Simulation summary

crystal	system	method	remark	molecular ΔE_ads (negative for binding) [eV]
clean TiN(100)	HfCl4 adsorbed on a full inhibitor layer of acetic acid (bound by AcOH → C2H3O2* + ½ H2; 5.6 per nm²), 1.78 nm² supercell	rev-vdW-DF2//r2SCAN+rVV10	not checked against measurements	-0.28
amorphous HfO2 surface bearing 6.7 OH groups per nm²	dichlorobis(cyclopentadienyl)hafnium adsorbed on a full inhibitor layer of aniline (bound by aniline + OH* → C6H6N* + H2O; 4.2 per nm²), 1.19 nm² supercell	ωB97M-V//r2SCAN+rVV10	not checked against measurements; one patch of a glass that a learned potential made	-0.87
clean W(110)	AlCl3 adsorbed on a full inhibitor layer of (dimethylamino)trimethylsilane (bound by SiMe3(NMe2) → SiC5H14N* + ½ H2; 2.0 per nm²), less one molecule per cell,, 1.48 nm² supercell	optB88-vdW//r2SCAN+rVV10	not checked against measurements	-2.90
amorphous SiO2 surface bearing 4.1 OH groups per nm²	HfCl4 adsorbed on a full inhibitor layer of butanoic acid (bound by nPrCOOH + OH* → C4H7O2* + H2O; 3.4 per nm²), less one molecule per cell,, 1.45 nm² supercell	optB88-vdW//r2SCAN+rVV10	not checked against measurements; one patch of a glass that a learned potential made; the slab has a lower form	-1.78